When La8MgCo6 (R-3) is calculated with r2SCAN, the largest atomic moment is 1.39 μB, the magnetisation is 0.03 T, the size of the spin polarisation at Fermi level is 1 % and the lead of parallel spins over the best other order is -55 meV per magnetic atom.
We ran r2SCAN on tetragonal Cu3Co2Se4 (P-42m) and found that its bulk modulus is 70 GPa.
When Na6Li2Co5MnW6O28 (Cm) is calculated with HSE06, the formation energy is -2.0 eV/atom.
When monoclinic Zr2SbO6 (Cc) is calculated with r2SCAN, the shear modulus is 86 GPa and the Young's modulus is 220 GPa.
We ran r2SCAN+rVV10 on tetragonal ScNbF7 (I4/mmm) and found that its density is 3.88 g/cm³, its energy above competing phases is -30 meV/atom and its cohesive energy is 5.66 eV/atom.
We ran r2SCAN on orthorhombic LaTcO2N(112) surface (Pnma) and found that its surface energy is 1.2 J/m2.
We ran r2SCAN+rVV10 on orthorhombic Sr2Bi2O7 (Imma) and found that its formation energy is -1.9 eV/atom.
When W3Se5S5 (P1) is calculated with r2SCAN+rVV10, the formation energy is -0.6 eV/atom.